First-principles data

We ran r²SCAN on Ta-site Zr in amorphous Cu50Ta50 (arithmetic mean over sites) (remark: not checked against measurements; a learned potential made the glass; only 2 sites gave a value) and found that its E_sub (vs. bulk Zr and bulk Ta) is 0.02 eV.